[HSE] Aurivillius-phase SBT (Cmc21), N_{O} center, lattice site of multiplicity 8 and Wyckoff letter b, bonded to 1 Ta, bond lengths averaging 1.89 Å: dNN(N–O) at q = +5 = 1.21 Å, N displacement from the ideal lattice site, charge state +5 = 0.42 Å, dNN(N–Ta) at q = -1 = 1.88 Å, N displacement from the ideal lattice site, charge state -1 = 0.09 Å